Simulation summary

When NbAl12 (No. 204) is calculated with anisotropic Eliashberg theory in r²SCAN, the anisotropic Eliashberg T_c (r2SCAN) is 8.6 K. We ran anisotropic Eliashberg theory in r²SCAN on Nb2Mn (No. 139) and found that its anisotropic Eliashberg T_c (r2SCAN) is 0.0 K. When Ti4GeN3 (P63/mmc) is calculated with anisotropic Eliashberg theory in r²SCAN, the anisotropic Eliashberg T_c (r2SCAN) is 3.9 K.